Simulation summary

When the reaction Fe(CO)5 → Fe(CO)4* + CO (neutral ligand's displacement) on α-cristobalite SiO₂(101) with 4.9 single Si-OH groups per nm² (surface cell area 1.63 nm²) is calculated with HSE06-D3(BJ)//r2SCAN+rVV10 (remark: not checked against measurements), the E_ads of the unreacted molecule (negative = bound) is -0.58 eV, the E(separated products) − E(separated reactants) is 0.85 eV, the E(adsorbed products) − E(separated reactants), before desorption is 0.58 eV and the energy required to desorb the gaseous product is 0.27 eV.